Task: estimate the HISS result for a threefold-coordinated Si defect (bonded to three Si) to which O is added, near the interface of HfSiO4 on (001)-oriented Si (d = 0.6 Å into Si, interface 2: lower Si(001)/HfSiO4) (remark: one site in one model; the site was built around H, so may be tight; a lower structure may be missing; the passivant also bonds to other atoms; the defect moves or rebonds away from this site; its rebonding leaves an atom further out short of a bond; not checked against measurements).
Answer: O binding energy at fixed charge state q = +1 (free-atom reference, positive = bound) 4.77 eV and binding energy Eb with respect to a free O atom (EF at the Si VBM, Eb > 0 if bound) 4.77 eV

Q: What does hybrid DFT (HSE06) give for a V_N–O pair near the Al2O3/GaN(0001) heterointerface (distance from interface 2 6.2 Å, within GaN, (000-1) N-face in contact with Al2O3) (remark: one site in one model; not checked against measurements)?
A: The O binding energy at fixed charge state q = +1 (free-atom reference, positive = bound) is 7.88 eV, the binding energy relative to an isolated O atom (positive if bound) with the Fermi level at the valence band maximum of GaN is 7.09 eV, the oxygen binding energy referenced to the isolated atom (Fermi energy at the center of the GaN bandgap, positive if favorable) is 7.88 eV and the oxygen binding energy referenced to the isolated atom in the n-type limit (Fermi energy at the CBM of GaN, positive if favorable) is 7.57 eV.

Task: estimate the DFT (r2SCAN) result for a Si dangling bond (backed by two O and one Si) with added O near the interface of SiO2 on Si(001) (model 2) (at a depth of 0.9 Å in amorphous SiO2 from interface 1) (remark: one site in one model; a nearby site is lower; a lower state of another sort isn't counted; the site was built around H, so may be tight; a lower structure may be missing; the passivant also bonds to other atoms; not checked against measurements).
Answer: O binding energy at fixed charge state q = 0 (free-atom reference, positive = bound) 6.93 eV and O binding energy at fixed charge state q = -1 (free-atom reference, positive = bound) 7.27 eV